| crystal | system | functional | remark | E(+3/+1) − EV, with EV of GaN [eV] |
|---|---|---|---|---|
| V_N near the Al2O3/GaN(0001) interface | 1.5 Å into the GaN from interface 1, the Ga face, (0001), of GaN against Al2O3 | r2SCAN | one site in one model; the defect moves or rebonds away from this site; includes a wider rearrangement of the stack; the same calculation in HSE06 missed its lab check | 1.09 |